Calculated properties

At the r²SCAN+rVV10 level, SiH2(NMe2)2 adsorbed on hydroxylated α-Al2O3(0001), with 15.3 bridging OH per nm² (coverage 0.73 per nm², intact) shows a shortest H···N hydrogen-bond distance (surface O-H donor) of 1.95 Å, a largest change in Si-N bond length on adsorption of 0.027 Å, a largest change in C-N bond length on adsorption of 0.017 Å and a largest change in Si-H bond length on adsorption of -0.012 Å.